crystal & symmetry & theory & formation enthalpy [eV atom⁻¹] \\
\hline
MgAgGa$_{4}$ & P2/m, no. 10 & r2SCAN meta-GGA & 0.02 \\
Sc4ZrRh & P4/mmm & r2SCAN meta-GGA & -0.30 \\
Na2LiIBr6 & P1 & r²SCAN+rVV10 & -1.00 \\
BaGa2Ge2 & P-3m1 & r2SCAN meta-GGA & -0.40 \\
ScHf$_{3}$N$_{2}$ & P-3m1, no. 164 & r2SCAN meta-GGA & -1.34 \\
Ba$_{2}$Au$_{5}$In$_{3}$ & P-4m2, no. 115 & r2SCAN meta-GGA & -0.57 \\
C$_{8}$H$_{24}$AuIP$_{2}$ & Cmcm, no. 63 & r²SCAN+rVV10 & -0.19 \\
CrPt$_{12}$In$_{3}$ & P4/mmm, no. 123 & r2SCAN meta-GGA & -0.41 \\
La$_{2}$Ir$_{3}$InGa$_{4}$ & P-4m2, no. 115 & r2SCAN meta-GGA & -0.70 \\
La$_{2}$FeGe$_{4}$ & Amm2, no. 38 & r2SCAN meta-GGA & -0.63 \\
TaCoNi2 & I4/mmm & r2SCAN meta-GGA & -0.23 \\
Cs$_{2}$BaCd$_{2}$S$_{4}$ & C2/m, no. 12 & r²SCAN+rVV10 & -1.41 \\
Sr$_{2}$NiRuIn$_{4}$ & Amm2, no. 38 & r2SCAN meta-GGA & -0.34 \\
RbS$_{2}$AtO$_{8}$ & C2/m, no. 12 & r2SCAN meta-GGA & -1.35 \\
Pd$_{2}$Pt & P-3m1, no. 164 & r2SCAN meta-GGA & -0.02 \\
Ti$_{3}$NbFe$_{8}$ & R3m, no. 160 & r2SCAN meta-GGA & -0.17 \\